Computed values

At the LAK on r2SCAN geometries level, an O atom (bonded to 2 In and 1 Ga; 3.28 Å from the defect) at an O vacancy holding two H (charge 0; as two H on metals; the missing O was bonded to 2 In, 1 Ga and 1 Zn; nearest metals In at 2.1 Å, Zn at 2.2 Å, Ga at 2.3 Å, In at 2.6 Å and Zn at 3.0 Å) in am-InGaZnO$_{4}$ (remark: such values missed their lab check; a learned potential made the glass) shows a C_Q (e²qQ/h) of ¹⁷O of 4.70 MHz.